First-principles data

* orthorhombic hafnium oxide (HfO₂) (Pca2₁), H–O defect pair (Hᵢ–Oᵢ), charge -1, at a 3-fold site of O, C1 symmetry, atom: the defect's H, with 1 O and 2 Hf as neighbours: r2SCAN distance H···O (to the nearest acceptor that the O-H faces) 1.6 Å, distance O···O (to the nearest acceptor that the O-H faces) 2.38 Å, angle O-H···O (to the nearest acceptor that the O-H faces) 133 degrees
* MgO (Fm-3m), Li on Mg's site next to interstitial H, charge 0, Cs symmetry, atom: the defect's H, with 1 O, 1 Li and 1 Mg as neighbours: r2SCAN distance H···O (to the nearest acceptor that the O-H faces) 2.02 Å, distance O···O (to the nearest acceptor that the O-H faces) 2.93 Å, angle O-H···O (to the nearest acceptor that the O-H faces) 154 degrees